DFT results

aqueous cleavage of the Si-O bond of Si(SiH3)3-OH (a cluster model of silicon) by water (helped by H3PO4), 3 further explicit waters, etchant at 1 mol/L, direct path with no adduct
functional: LC-ωPBE-D3(BJ)/SMD//B3LYP-D4
remark: this method missed its lab check
Gibbs free energy of the reactant complex relative to the separated reactants at 25 °C: 14.0 kJ mol⁻¹
Gibbs energy of activation Δ‡G at 25 °C referenced to the separated reactants (Si–O bond making and breaking, 2 hydrogen transfers): 70.4 kJ mol⁻¹
ΔG of the product complex vs. separated reactants (25 °C): 16.5 kJ mol⁻¹

aqueous cleavage of the Si-N bond of the silicon oxynitride cluster model Si(OSiH₃)₃-NHSiH₃ by F⁻ with NH₄⁺, 3 further explicit waters, etchant at 1 mol/L, its parts already together, associative path
functional: ωB97M-V/SMD//B3LYP-D4
remark: this method missed its lab check
Gibbs free energy of the reactant complex relative to the separated reactants at 25 °C: 34.2 kJ mol⁻¹
free energy of the Si–F bond-forming transition state TS1 relative to the isolated reactants at 25 °C: 40.7 kJ mol⁻¹
ΔG of the first intermediate (adduct) vs. separated reactants at 25 °C: 20.0 kJ mol⁻¹
G(TS2) − G(separated reactants) for H transfer at 25 °C: 51.0 kJ mol⁻¹
ΔG(separated reactants → adduct Int2) at 25 °C: 22.9 kJ mol⁻¹
free energy of the third transition state (Si-N bond breaking) with respect to the isolated reactants at 25 °C: 43.8 kJ mol⁻¹

Ge–Ge scission by F⁻ in aqueous media (germanium modeled as the Ge(OH)F₂–GeH₃ cluster), 3 further explicit waters, etchant at 1 mol/L, associative path
functional: LC-ωPBE-D3(BJ)/SMD//B3LYP-D4
remark: this method missed its lab check
Gibbs free energy of the reactant complex relative to the separated reactants at 25 °C: 34.4 kJ mol⁻¹
Gibbs energy of the first transition state relative to the separated reactants (Ge-F forms and Ge-O forms, 25 °C): 94.6 kJ/mol
ΔG of the first intermediate (adduct) vs. separated reactants at 25 °C: 44.2 kJ mol⁻¹
ΔG(TS2, Ge–Ge cleavage) vs. separated reactants at 25 °C: 161.1 kJ mol⁻¹
relative Gibbs energy ΔG of INT2 (bond cleaved, incoming group bound to the central atom, 25 °C, separated reactants as zero): 139.5 kJ mol⁻¹
Gibbs free energy of TS3 (2 H transfers) relative to the separated reactants at 25 °C: 137.6 kJ mol⁻¹

the aqueous cleavage of the Ge-Si bond of GeH2(SiH3)-SiH3 (a cluster model of SiGe) by water, 2 further explicit waters, in pure water, direct path with no adduct
functional: ωB97M-V/C-PCM//B3LYP-D4
remark: this method missed its lab check
Gibbs free energy of the reactant complex relative to the separated reactants at 25 °C: 36.1 kJ mol⁻¹
ΔGTS vs. isolated reactants (Ge–O formation + Ge–Si scission + H transfer, T = 25 °C): 216.2 kJ mol⁻¹
ΔG of the product complex vs. separated reactants (25 °C): 36.6 kJ mol⁻¹

the aqueous oxidation of the Si-Si bond of Si(OH)F-Si on an edge of a ten-atom cage cut from silicon and capped with H, as on a (100) face (a cluster model of silicon) by H2SO5, 3 further explicit waters, etchant at 1 mol/L, its parts already together, multistep oxidation
functional: LC-ωPBE-D3(BJ)/SMD//B3LYP-D4
remark: this method missed its lab check
Gibbs free energy of the reactant complex relative to the separated reactants at 25 °C: 14.0 kJ mol⁻¹
Gibbs free energy of the first transition state (Si-O bond formation and H transfer) relative to the separated reactants at 25 °C: 60.8 kJ mol⁻¹
relative Gibbs energy of the intermediate adduct (25 °C, separated reactants taken as zero): 61.5 kJ mol⁻¹
Gibbs energy at 25 °C of the second activated complex (formation of Si–O, scission of Si–Si and O–O, transfer of hydrogen) taking the separated reactants as zero: 83.9 kJ mol⁻¹
ΔG of the product complex vs. separated reactants (25 °C): -507.0 kJ mol⁻¹

cleavage of the Si–Ge bond by aqueous HF₂⁻ in the Si(GeH₃)(OH)₂-GeH₃ cluster model of SiGe, 6 further explicit waters, etchant at 1 mol/L, associative path
functional: ωB97M-V/SMD//B3LYP-D4
remark: this method missed its lab check
Gibbs free energy of the reactant complex relative to the separated reactants at 25 °C: 24.5 kJ mol⁻¹
free energy of the Si–F bond-forming transition state TS1 relative to the isolated reactants at 25 °C: 49.1 kJ mol⁻¹
ΔG of the first intermediate (adduct) vs. separated reactants at 25 °C: 31.0 kJ mol⁻¹
Gibbs energy of the Si–Ge cleavage transition state (TS2) at 25 °C measured from the reactants at infinite separation: 41.5 kJ mol⁻¹
relative Gibbs energy ΔG of INT2 (bond cleaved, incoming group bound to the central atom, 25 °C, separated reactants as zero): 16.9 kJ mol⁻¹
free energy of the third activated complex (H transfer) relative to the sum of the individual reactant free energies at 25 °C: 26.3 kJ mol⁻¹

the aqueous cleavage of the Si-Ge bond of Si(OH)2F-GeH3 (a cluster model of SiGe) by HF, 3 further explicit waters, etchant at 1 mol/L, associative path
functional: ωB97M-V/SMD//B3LYP-D4
remark: this method missed its lab check
Gibbs free energy of the reactant complex relative to the separated reactants at 25 °C: 19.6 kJ mol⁻¹
relative Gibbs free energy of TS1 (Si-F bond forming and 2 H transfers, 25 °C, separated reactants set to zero): 36.7 kJ mol⁻¹
ΔG of the first intermediate (adduct) vs. separated reactants at 25 °C: 24.7 kJ mol⁻¹
Gibbs energy of the Si–Ge cleavage transition state (TS2) at 25 °C measured from the reactants at infinite separation: 58.8 kJ mol⁻¹
relative Gibbs energy ΔG of INT2 (bond cleaved, incoming group bound to the central atom, 25 °C, separated reactants as zero): 46.6 kJ mol⁻¹
ΔG of the product complex vs. separated reactants (25 °C): -98.0 kJ mol⁻¹

the aqueous cleavage of the Ge-O bond of Ge(OH)3-OSiH3 (a cluster model of SiGe's oxide) by HF, 2 further explicit waters, etchant at 1 mol/L, associative path
functional: ωB97M-V/SMD//B3LYP-D4
remark: this method missed its lab check
Gibbs free energy of the reactant complex relative to the separated reactants at 25 °C: 24.8 kJ mol⁻¹
Gibbs free energy of the first transition state (Ge-F bond formation and H transfer) relative to the separated reactants at 25 °C: 36.0 kJ mol⁻¹
ΔG of the first intermediate (adduct) vs. separated reactants at 25 °C: 29.5 kJ mol⁻¹
ΔG(separated reactants → adduct Int2) at 25 °C: 21.8 kJ mol⁻¹
free energy of the third transition state (Ge-O bond breaking) with respect to the isolated reactants at 25 °C: 26.2 kJ mol⁻¹
ΔG of the product complex vs. separated reactants (25 °C): 22.3 kJ mol⁻¹

Zn-O cleavage step in wet etching of In, Ga, Zn or Sn oxide (e.g. IGZO or ITO) with aqueous H₃PO₄ (cluster model Zn(OH)(H₂O)₂-OGa(OH)₂(H₂O)), 3 further explicit waters, etchant at 1 mol/L, a path on which the metal first binds the new group
functional: r2SCAN-D4/SMD//B3LYP-D4
remark: this method missed its lab check; includes the metal's uptake of water; the metal may hold too few waters; forms with a further bridge, which can be much lower, were left out
Gibbs free energy of the reactant complex relative to the separated reactants at 25 °C: -63.7 kJ mol⁻¹
free energy of the Zn–O bond-forming transition state TS1 relative to the isolated reactants at 25 °C: -52.3 kJ mol⁻¹
relative free energy of the pre-cleavage intermediate carrying a new non-aqua ligand on the metal (25 °C, sum of isolated reactants set to zero): -81.5 kJ mol⁻¹
ΔG of the product complex vs. separated reactants (25 °C): -73.1 kJ mol⁻¹

the aqueous cleavage of the Si-N bond of SiF2-NH in the ring SiF2NH(SiH2NH)3 (a cluster model of silicon nitride) by water, 3 further explicit waters, in pure water, associative path
functional: PBE0-D3(BJ)/SMD//B3LYP-D4
remark: this method missed its lab check
Gibbs free energy of the reactant complex relative to the separated reactants at 25 °C: 18.9 kJ mol⁻¹
free energy of the Si–O bond-forming transition state TS1 relative to the isolated reactants at 25 °C: 41.4 kJ mol⁻¹
ΔG of the first intermediate (adduct) vs. separated reactants at 25 °C: 26.0 kJ mol⁻¹
G(TS2) − G(separated reactants) for H transfer at 25 °C: 34.8 kJ mol⁻¹
ΔG(separated reactants → adduct Int2) at 25 °C: 21.2 kJ mol⁻¹
free energy of the third activated complex (H transfer) relative to the sum of the individual reactant free energies at 25 °C: 25.9 kJ mol⁻¹

rupture of the Si–Si bond in SiF₃-SiH₃ (a cluster representing silicon) on acid hydrolysis with H₃O⁺ in aqueous medium, 3 further explicit waters, etchant at 1 mol/L, associative path
functional: PBE0-D3(BJ)/SMD//B3LYP-D4
remark: this method missed its lab check; probably too high, as the hydronium must stay beside the bond
Gibbs free energy of the reactant complex relative to the separated reactants at 25 °C: 39.3 kJ mol⁻¹
Gibbs free energy of the first transition state (Si-O bond formation and H transfer) relative to the separated reactants at 25 °C: 101.8 kJ mol⁻¹
relative Gibbs energy of the intermediate adduct (25 °C, separated reactants taken as zero): 65.7 kJ mol⁻¹
G_rel(TS2) for Si-Si scission and H transfer (T = 25 °C, isolated reactants = 0): 167.7 kJ mol⁻¹
ΔG of the product complex vs. separated reactants (25 °C): -47.2 kJ mol⁻¹

breaking of the Si-H bond of SiH₃-H by HF₂⁻ ions accompanied by NH₄⁺ in aqueous solution, 3 further explicit waters, etchant at 1 mol/L, its parts already together, associative path
functional: ωB97M-V/SMD//B3LYP-D4
remark: this method missed its lab check
Gibbs free energy of the reactant complex relative to the separated reactants at 25 °C: 24.0 kJ mol⁻¹
relative Gibbs free energy of TS1 (Si-F bond forming and 2 H transfers, 25 °C, separated reactants set to zero): 71.2 kJ mol⁻¹
relative Gibbs energy of the intermediate adduct (25 °C, separated reactants taken as zero): 63.6 kJ mol⁻¹
Gibbs free energy of TS2 (Si–H bond cleavage with H transfer) relative to the separated reactants at 25 °C: 71.8 kJ mol⁻¹
ΔG of the product complex vs. separated reactants (25 °C): -59.2 kJ mol⁻¹

the aqueous oxidation of the Si-As bond of SiH2(OH)-AsH2 (a cluster model of arsenic-doped silicon) by H2O2 with NH3, 3 further explicit waters, etchant at 1 mol/L, its parts already together, multistep oxidation
functional: LC-ωPBE-D3(BJ)/SMD//B3LYP-D4
remark: this method missed its lab check
Gibbs free energy of the reactant complex relative to the separated reactants at 25 °C: 20.6 kJ mol⁻¹
Gibbs free energy of the first transition state (Si-O bond formation and H transfer) relative to the separated reactants at 25 °C: 49.5 kJ mol⁻¹
relative Gibbs energy of the intermediate adduct (25 °C, separated reactants taken as zero): 36.0 kJ mol⁻¹
free energy of the second transition state (formation of the As-O bond, cleavage of the Si-As and O-O bonds and hydrogen transfer) with respect to the isolated reactants at 25 °C: 76.1 kJ mol⁻¹
ΔG of the product complex vs. separated reactants (25 °C): -363.5 kJ mol⁻¹

Si–H bond cleavage in Si(OH)₃-H via acid hydrolysis with H₃O⁺ in water, 3 further explicit waters, etchant at 1 mol/L, associative path
functional: PBE0-D3(BJ)/SMD//B3LYP-D4
remark: this method missed its lab check; probably too high, as the hydronium must stay beside the bond
Gibbs free energy of the reactant complex relative to the separated reactants at 25 °C: 21.9 kJ mol⁻¹
ΔG of the first intermediate (adduct) vs. separated reactants at 25 °C: 66.3 kJ mol⁻¹
ΔG(separated reactants → adduct Int2) at 25 °C: 63.2 kJ mol⁻¹
Gibbs energy of the third transition state relative to the separated reactants (Si-H breaks and 2 H transfers, 25 °C): 113.9 kJ/mol

aqueous cleavage of the Si-Si bond of SiH(OSiH3)2-SiH3 (a cluster model of silicon's native oxide) by F⁻ with NH4⁺, 3 further explicit waters, etchant at 1 mol/L, its parts already together, associative path
functional: r2SCAN-D4/SMD//B3LYP-D4
remark: this method missed its lab check
Gibbs free energy of the reactant complex relative to the separated reactants at 25 °C: 22.6 kJ mol⁻¹
free energy of the Si–F bond-forming transition state TS1 relative to the isolated reactants at 25 °C: 38.8 kJ mol⁻¹
ΔG of the first intermediate (adduct) vs. separated reactants at 25 °C: 27.3 kJ mol⁻¹
ΔG(TS2, Si–Si cleavage) vs. separated reactants at 25 °C: 60.3 kJ mol⁻¹
relative Gibbs energy ΔG of INT2 (bond cleaved, incoming group bound to the central atom, 25 °C, separated reactants as zero): 43.0 kJ mol⁻¹
Gibbs free energy of TS3 (2 H transfers) relative to the separated reactants at 25 °C: 42.8 kJ mol⁻¹

aqueous-phase reaction of Si(OH)₃-OH with F⁻ that breaks the Si–O bond, 6 further explicit waters, etchant at 1 mol/L, associative path
functional: PBE0-D3(BJ)/SMD//B3LYP-D4
remark: this method missed its lab check
Gibbs free energy of the reactant complex relative to the separated reactants at 25 °C: -1.7 kJ mol⁻¹
free energy of the Si–F bond-forming transition state TS1 relative to the isolated reactants at 25 °C: 38.8 kJ mol⁻¹
relative Gibbs energy of the intermediate adduct (25 °C, separated reactants taken as zero): 24.6 kJ mol⁻¹
Gibbs free energy of TS2 (Si–O bond cleavage with 2 H transfers) relative to the separated reactants at 25 °C: 65.3 kJ mol⁻¹
ΔG of the product complex vs. separated reactants (25 °C): 5.4 kJ mol⁻¹